Simulation summary

Within r²SCAN+rVV10, TlHgFCl2 (P2_1/m, #11) is found to have a heat of formation of -1.26 eV/atom.
Within rSCAN, Nb2WSi6 (C222) is found to have a DOS near EF (about ±0.2 eV) of 0.279 states/eV per atom.
Within M06-SX, zinc-blende GaSb (F-43m, #216) (+2% (001) biaxial strain) is found to have a volume of 29.1 Å^3/atom.
Within DFT (PBEsol), TiRu2AgAl2 (Cmmm, #65) (remark: without LO-TO splitting) is found to have a maximum zone-center phonon frequency (no LO-TO splitting) of 341 cm⁻¹.
Ag2CdGeTe3Se (Cm, #8) was studied in PBE0, where its volume equals 30.8 Å^3/atom.
Within r2SCAN meta-GGA, BaB2ZrS3O3 (P1) is found to have a volume of 17.8 Å^3/atom.
Within HSE06 hybrid DFT, Ti4NbS5Se5 (P3m1, #156) is found to have a DOS near EF (about ±0.4 eV) of 0.254 states/eV per atom.
Within DFT (PBEsol), ordered NiGa0.25Al0.75 (P4/mmm, #123) is found to have a heat of formation of -0.61 eV/atom.